crystal, system, theory, remark, result
α-aluminum(III) oxide, "complex formed by calcium substituting for aluminum and a copper interstitial (Ca(Al)–Cu(i)), charge +2, spin 1, about C1 symmetry, nucleus: O with 4 Al at 1.90 to 2.14 Å and 1 Cu at 1.92 Å, 1.92 Å from the atom with the most spin", r²SCAN on HSE06 geometries, in a test radical the isotropic part was over 25% off the all-electron value, isotropic ¹⁷O hyperfine coupling a -21.7 MHz; axial ¹⁷O hyperfine coupling b (A∥ = a + 2b) -14.4 MHz
gaseous PMe(SiMe3), name: methyl(trimethylsilyl)phosphorus, ωB97M-V//ωB97X-D3(BJ), not checked against measurements, adiabatic electron affinity 1.35 eV
Ge(111):H (1 ML H on the top Ge atoms) after adsorption of 14.4 O per nm², 1.25 nm² cell, rev-vdW-DF2//r²SCAN+rVV10, "a rebuilt layer, which a real surface needn't reach; r2SCAN+rVV10 missed its lab check on level shifts", shift of the vacuum level from the unmodified surface (against the potential deep in the slab) 0.90 eV
a-Ga-Zn-O (cation ratio Ga:Zn = 2:1), "O atom (bonded to 2 Ga and 1 Zn; to 2 Ga without the defect; 3.32 Å from the defect) at an O vacancy holding one H (charge +1; as H on metal; the missing O was bonded to 2 Ga and 1 Zn; nearest metals Ga at 2.1 Å, Zn at 2.4 Å, Ga at 2.5 Å, Ga at 2.6 Å and Zn at 3.2 Å)", LAK on r²SCAN geometries, such values missed their lab check; a learned potential made the glass, quadrupole coupling C_Q of ¹⁷O 4.98 MHz
"surface-chlorinated monoclinic HfO2(-111), Cl coverage 2.3 terminal + 6.9 bridging per nm²", "recoil ejection of HfCl from the surface, kick along the outward normal to the group HfCl as a whole with ligands that it shared with its neighbours, which has 6 Hf-O, 1 Hf-Cl and 1 Cl-Hf bonds to the surface and whose Hf lies 2.88 Å below the highest atom, 1.31 nm² cell at 0 K, one trajectory after a recoil of 15.58 eV, the departing fragment being the kicked atoms with any ligands that hung on them, less any that have broken away", r²SCAN molecular dynamics, "may be off, as the trajectory didn't conserve energy well", kinetic energy of the departing fragment along the normal (at 344.68 fs) 1.54 eV; kinetic energy of the departing fragment along the normal (at 392.68 fs) 1.13 eV
HfO2/SiO2 on Si0.75Ge0.25(001) strained to Si, "Si atom (bonded to 1 H at 1.48 Å, 2 Si at 2.35 Å and 1 Ge at 2.39 Å; bonded to the added H; 1.5 Å into the Si0.75Ge0.25 from the Si0.75Ge0.25/SiO2 interface at the channel's upper face) at a Si vacancy with added 2 H (charge 0; 2.5 Å into the Si0.75Ge0.25 from the Si0.75Ge0.25/SiO2 interface at the channel's upper face) in a stack", HSE06 ΔSCF, atoms' shifts narrowly missed their lab check; one small model of the interface; the alloy is an ordered stand-in; the frozen core made Si's shifts 12% too large in test molecules, core-level Si 2p binding-energy shift (relative to the same atom without the defect) -0.13 eV
adsorbate-free Co(0001), "surface Co atom (bonded to H and 9 Co, and to C of the adsorbate; 0.1 Å above the adsorbate-free surface's top heavy atom) beside intact adsorbed AlMe2Cl, coverage 1.19 per nm²", RPBE ΔSCF on r²SCAN+rVV10 geometries, "its lab check passed, but had no case like this; partly dissociated, with a bond stretched by over 18%; its calibration, in a metal, may not carry over; at best metastable, as a reacted form is lower; about the mean of a spin-split line", "core-level Co 2p3/2 binding energy (from the Fermi level, calibrated to one measured line) 778.16 eV"
CH4 adsorbed on Al-terminated NiAl(100), -, r²SCAN+rVV10//rev-vdW-DF2, the same calculation in rev-vdW-DF2 missed its lab check, adsorption energy (negative if bound) -0.11 eV
ZrCl(ad) → Zr(ad) + Cl(ad) on the Al-terminated D0₂₃ ZrAl3(110) slab, -, optB88-vdW//rev-vdW-DF2, the same calculation in rev-vdW-DF2 missed its lab check, activation barrier from the adsorbed reactant 1.25 eV
surface dissociation step CH3NHCH* + * → CH3NHC* + H* on Co/Si-terminated CoSi2(110), -, harmonic transition-state theory on r²SCAN+rVV10//rev-vdW-DF2, the same calculation in rev-vdW-DF2 missed its lab check on barriers, "log10 of the forward rate constant in s⁻¹ (200 °C) 4.9; log10 of the forward rate constant in s⁻¹ (300 °C) 6.5; log10 of the forward rate constant in s⁻¹ (400 °C) 7.6; log10 of the backward rate constant in s⁻¹ (300 °C, per site at unit coverages) 8.3"
low quartz (silicon(IV) oxide), "complex formed by carbon substituting for silicon and a sodium interstitial (C(Si)–Na(i)), charge 0, spin 1/2, about C1 symmetry, nucleus: O with 1 C at 1.37 Å, 1 Si at 1.65 Å and 1 Na at 2.77 Å, 1.37 Å from the atom with the most spin", HSE, -, net p spin on the atom (in its PAW sphere) 0.059 electrons
substrate-free single-layer h-BN, "one impact of a neutral 25 eV Ar atom, incident along the normal, on a line that passes 0.08 Å from N at the top and 1.38 Å from B at the top, slab at 0 K, depths below the host's highest atom, negative above it", r²SCAN molecular dynamics, "one trajectory, not a mean", gain in potential energy (at 103 fs) 9.78 eV; gain in potential energy (at 144 fs) 10.56 eV; gain in potential energy (at 351.3 fs) 5.52 eV
"amorphous mixed oxide of indium, gallium and zinc in the atomic proportions 5:1:6", "Ga atom (bonded to 4 O; 3.09 Å from the defect) at interstitial H (charge -1; as H on metal; nearest metals Zn at 1.6 Å, In at 2.6 Å, Zn at 2.7 Å, Ga at 3.1 Å and Zn at 3.1 Å)", r²SCAN, "not checked against measurements; a learned potential made the glass; usually not the lowest form at this charge; includes a lasting rearrangement of the glass; without the cell's charged background, about 0.2 eV higher per unit of positive charge; with the core hole its sign may differ", initial-state Ga 1s binding-energy shift (relative to its element's mean in the defect-free film) 0.27 eV; initial-state Ga 1s binding-energy shift (relative to the same atom without the defect) 0.23 eV
2H-moly disulfide, bismuth substituting for sulfur (BiS), HSE, not checked against measurements, classical barrier to nonradiative capture (electron capture at charge 0) 2.99 eV
"aqueous Si(OH)3-Ge(GeH3)3 + HF reaction (Si–Ge cleavage, SiGe cluster model)", "3 further explicit waters, etchant at 1 mol/L, associative path", r²SCAN-D4/SMD//B3LYP-D4, this method missed its lab check, "Gibbs energy of the reactant complex relative to the separated reactants (25 °C) 8.2 kJ/mol; Gibbs energy of the first transition state relative to the separated reactants (Si-F forms and 2 H transfers, 25 °C) 42.8 kJ/mol; Gibbs energy of the first intermediate relative to the separated reactants (adduct, 25 °C) 39.0 kJ/mol; Gibbs energy of the second transition state relative to the separated reactants (Si-Ge breaks, 25 °C) 37.6 kJ/mol; Gibbs energy of the second intermediate relative to the separated reactants (with the bond broken and a new group on the center, 25 °C) 14.4 kJ/mol; Gibbs energy of the third transition state relative to the separated reactants (H transfer, 25 °C) 9.0 kJ/mol"
Be-Sn co-doped wurtzite GaN with 12.5% Be and 12.5% Sn on the cation sites, "stress-free, one quasi-random Ga36Be6Sn6N48 cell, uniform polarization reversal through the layered hexagonal structure", r²SCAN, not checked against measurements, "switching barrier 413.1 meV per formula unit; energy of the reversed state relative to the start, with the dopants left in place 0.1 meV per formula unit; spontaneous polarization (half the charge switched along c) 132.7 μC/cm²"